First-principles data

compound, space group, case, functional, remark, result
Al1 P1 Sc2, "Cmcm, no. 63", -, mBEEF, -, electronic density of states near the Fermi level (within about 0.2 eV) 0.363 states/eV per atom
Al1 Co1 Mo1 Rh5, "Pmmm, no. 47", -, DFT-PBEsol, -, electronic density of states near the Fermi level (within about 0.2 eV) 0.759 states/eV per atom; Voigt–Reuss–Hill shear modulus 142.3 GPa; isotropic Young's modulus in the Voigt–Reuss–Hill (VRH) scheme 363.4 GPa; Poisson's ratio (Hill) 0.277; vL (polycrystal) 6.494 km/s; S-wave velocity of the polycrystalline material 3.608 km/s
Hf1 Mg2 N4 Ta1, "P2/m, no. 10", -, DFT-PBEsol, -, electronic density of states near the Fermi level (within about 0.2 eV) 0.196 states/eV per atom; Voigt–Reuss–Hill shear modulus 151.6 GPa; isotropic Young's modulus in the Voigt–Reuss–Hill (VRH) scheme 366.9 GPa; Poisson's ratio (Hill) 0.210; vL (polycrystal) 6.759 km/s; S-wave velocity of the polycrystalline material 4.094 km/s
HoCo3B2, P6/mmm, "+3% uniaxial strain along [11-20], other dimensions held", DFT-PBEsol, "doubtful: the cells may be in different spin or electronic states, so their differences needn't come from the stated change", electronic density of states near the Fermi level (within about 0.2 eV) 1.014 states/eV per atom; spin polarization around the Fermi energy -51.32 %; E_strained − E_unstrained -1.268 meV per atom
BaCrF6, R-3, -, vdW-DF-C09, -, electronic density of states near the Fermi level (within about 0.2 eV) 1.002 states/eV per atom; spin polarization around the Fermi energy 100 %; largest on-site spin moment 1.819 Bohr magnetons
fluorite-type gold dialuminide, -, -, r2SCAN+SOC, -, electronic density of states near the Fermi level (within about 0.2 eV) 0.286 states/eV per atom; average band velocity magnitude at EF 10.65 10⁵ m/s
MgHf2Rh, P4mm, at 6 GPa, LDA (VWN), -, electronic density of states near the Fermi level (within about 0.2 eV) 0.442 states/eV per atom; average band velocity magnitude at EF 4.248 10⁵ m/s
Al3 Rh2, "I4/mmm, no. 139", -, DFT-HSE06, -, electronic density of states near the Fermi level (within about 0.2 eV) 0.456 states/eV per atom